First-principles data

| formula | space group | case | functional | remark | result |
|---|---|---|---|---|---|
| iron(II) selenide | - | free-standing 2D crystal | r2SCAN meta-GGA | doubtful | E_vac − EF 4.53 eV |
| VNiSi | F-43m | (110) surface, 9.6 Å film | optB86b-vdW | doubtful | density of states N(E) averaged over approximately EF ± 0.2 eV 0.745 states/eV per atom |
| AlB3N3P | Cm | - | PET-MAD-S 1.6 (machine-learned potential) | - | volume 9.9 Å³/atom |
| GeSi3 | P2/m | (001) surface, 20.1 Å film, hydrogen-capped | revPBE | doubtful | surface formation energy with respect to the bulk and H2 molecules 0.257 J/m2 |